First-principles data

Q: What does DFT (PBEsol) give for a neutral Se vacancy (site 3 of 8) in ordered Sn0.5Ge0.5Se (#8) (48-atom cell, from the pure elements)?
A: The defect formation enthalpy ΔHf is 2.2 eV.

Task: estimate the DFT (PBEsol) result for a (010) surface slab of In5Ag (about 13 Å thick) (remark: doubtful).
Answer: D(E) averaged from about 0.2 eV below to about 0.2 eV above EF 0.398 states/eV per atom